When orthorhombic CaFeO3 is calculated with r2SCAN+U, the density is 4.46 g/cm³, the energy above competing phases is -18 meV/atom and the states at Fermi level is 0.06 per eV per atom.
We ran r2SCAN meta-GGA on Rb2MgZnF6 (rubidium magnesium zinc fluoride) (P4/mmm, No. 123) and found that its density is 4.57 g/cm³, its energy above competing phases is 1 meV/atom and its cohesive energy is 4.17 eV/atom.
We ran r2SCAN+rVV10 on Na2Ba4C12H7 (P-3m1, No. 164) and found that its density is 3.50 g/cm³, its cohesive energy is 5.11 eV/atom and its states at Fermi level is 0.129 per eV per atom.
We ran r2SCAN+rVV10 on CsMo30Sb12P24 (Pm) and found that its density is 6.76 g/cm³, its energy above competing phases is 49 meV/atom, its cohesive energy is 4.97 eV/atom and its states at Fermi level is 0.50 per eV per atom.
When Lu4Zr2Nb4GeC8 (P2/m, No. 10) is calculated with r2SCAN meta-GGA, the density is 8.57 g/cm³, the energy above competing phases is 76 meV/atom, the cohesive energy is 6.96 eV/atom and the states at Fermi level is 0.49 per eV per atom.
When KLa3NiPtTe3 (R-3m, No. 166) is calculated with r2SCAN+D4, the density is 6.48 g/cm³, the energy above competing phases is 74 meV/atom and the states at Fermi level is 0.43 per eV per atom.
We ran r2SCAN meta-GGA on GaTaO4 (gallium tantalum oxide) (P21212, No. 18) and found that its density is 8.11 g/cm³ and its cohesive energy is 6.33 eV/atom.
When RbZr4O2N3 (P-3m1, No. 164) is calculated with r2SCAN meta-GGA, the density is 6.55 g/cm³, the energy above competing phases is 72 meV/atom, the cohesive energy is 6.58 eV/atom and the states at Fermi level is 0.02 per eV per atom.
When NpHfC2 (neptunium hafnium carbide) (R-3m, No. 166) is calculated with r2SCAN meta-GGA, the density is 13.01 g/cm³, the energy above competing phases is 56 meV/atom, the cohesive energy is 7.13 eV/atom and the states at Fermi level is 0.39 per eV per atom.
When Cs2Sb2TeS3 (P-1, No. 2) is calculated with r2SCAN+rVV10, the density is 4.06 g/cm³, the energy above competing phases is 37 meV/atom and the cohesive energy is 3.16 eV/atom.
We ran r2SCAN+rVV10 on Li2CaSiO4 (I-42m, No. 121) and found that its density is 3.00 g/cm³, its energy above competing phases is -26 meV/atom and its cohesive energy is 5.66 eV/atom.
When TiHg3 (Cmcm) is calculated with r2SCAN meta-GGA, the density is 12.48 g/cm³, the cohesive energy is 1.46 eV/atom and the states at Fermi level is 0.46 per eV per atom.
When MoGa6Al7Sb6As7Cl (R3, No. 146) is calculated with r2SCAN+rVV10, the density is 4.58 g/cm³, the energy above competing phases is 255 meV/atom, the cohesive energy is 3.43 eV/atom and the states at Fermi level is 0.01 per eV per atom.
We ran r2SCAN meta-GGA on LaNi2Si2 (lanthanum nickel silicide) (I4/mmm, No. 139) and found that its density is 6.37 g/cm³, its energy above competing phases is -9 meV/atom, its cohesive energy is 5.29 eV/atom and its states at Fermi level is 0.72 per eV per atom.
When Mg4Co2TiO8 (magnesium cobalt titanium oxide) (I4/mmm, No. 139) is calculated with r2SCAN meta-GGA, the density is 4.33 g/cm³, the energy above competing phases is 63 meV/atom and the cohesive energy is 5.44 eV/atom.
When Cs2Ba2Mn3TeO12 (P-3m1, No. 164) is calculated with r2SCAN+U, the density is 5.44 g/cm³ and the energy above competing phases is 70 meV/atom.
When Pd8AsS (P-4, No. 81) is calculated with HSE06 hybrid DFT, the density is 10.56 g/cm³ and the energy above competing phases is 8 meV/atom.
We ran r2SCAN+rVV10 on ThRh2As (Pnma) and found that its density is 11.64 g/cm³, its cohesive energy is 6.27 eV/atom and its states at Fermi level is 0.53 per eV per atom.
We ran r2SCAN meta-GGA on TiZnGa2 intermetallic (P42/mmc, No. 131) and found that its density is 7.07 g/cm³, its energy above competing phases is -8 meV/atom, its cohesive energy is 3.37 eV/atom and its states at Fermi level is 0.27 per eV per atom.
When Sc2Fe2I (scandium iron iodide) (P63/mmc, No. 194) is calculated with r2SCAN meta-GGA, the density is 5.37 g/cm³, the energy above competing phases is 199 meV/atom, the cohesive energy is 4.05 eV/atom and the states at Fermi level is 0.31 per eV per atom.
When RaNbO3 (radium niobium oxide) (P63/mmc, No. 194) is calculated with r2SCAN+rVV10, the density is 8.16 g/cm³, the energy above competing phases is 50 meV/atom and the cohesive energy is 6.44 eV/atom.
We ran r2SCAN meta-GGA on W2MoAu2Si5 (tungsten molybdenum gold silicide) (P4/nmm, No. 129) and found that its density is 11.23 g/cm³, its energy above competing phases is 52 meV/atom, its cohesive energy is 5.41 eV/atom and its states at Fermi level is 0.19 per eV per atom.
When Ta8C7 (tantalum carbide) (P-3m1, No. 164) is calculated with r2SCAN meta-GGA, the density is 14.54 g/cm³, the energy above competing phases is 12 meV/atom, the cohesive energy is 8.49 eV/atom and the states at Fermi level is 0.27 per eV per atom.
We ran r2SCAN+rVV10 on Sr3TaF11 (strontium tantalum fluoride) (Fmmm, No. 69) and found that its density is 5.20 g/cm³, its energy above competing phases is 32 meV/atom and its cohesive energy is 5.57 eV/atom.